Q: What does PBEsol give for NaSO₂ (001) (space group P2/c, monoclinic) (11.5 Å thick layer)?
A: The E_surf is 0.5 J m-2.

Task: estimate the MACE-MPA-0 (machine-learned potential) result for the (100) surface of Mo2CoB2 (space group Immm) (11.0 Å film).
Answer: E_surf 3.8 J m-2

Q: What does r2SCAN give for intermetallic Mg₂LaZn₂ (100) (space group I4/mmm, tetragonal) (8.6 Å thick layer)?
A: The E_surf is 1.0 J m-2.

Task: estimate the LDA result for a (010) slab of Cd₂ZnSe₃ (cadmium zinc selenide) (space group Imm2, orthorhombic) (12.6 Å thick layer) (remark: doubtful: it includes the strain energy of another functional's geometry).
Answer: E_surf 0.4 J m-2

Q: What does PBEsol give for a (110) slab of Zr₂N (zirconium nitride) (space group I4₁/amd, tetragonal) (7.9 Å thick layer)?
A: The E_surf is 2.5 J m-2.

Q: What does BLYP give for a (110) slab of silver aluminate (AgAlO₂) (space group I4̄2d, tetragonal) (10.5 Å thick layer) (remark: doubtful: it includes the strain energy of another functional's geometry)?
A: The E_surf is 1.1 J m-2.

Q: What does SCAN+rVV10 give for a (101̄0) slab of CaCu₂Si (calcium copper silicide) (space group R3̄m, rhombohedral) (7.1 Å thick layer) (remark: doubtful: it includes the strain energy of another functional's geometry)?
A: The E_surf is 1.5 J m-2.

Q: What does EAM (force field) give for the (010) surface of PtAuAg2 (space group C2/m) (7.1 Å film)?
A: The E_surf is 1.4 J m-2.